Calculated properties

We ran r2SCAN meta-GGA on Sc2Mn4Cu3C3 in C2/c and found that its resistivity–mean free path product along the worst axis is 64.2 ×10⁻¹⁶ Ω m².

When Ca2Pt4GaSn3 in P-4m2 is calculated with r2SCAN meta-GGA, the resistivity–mean free path product along the worst axis is 48.5 ×10⁻¹⁶ Ω m².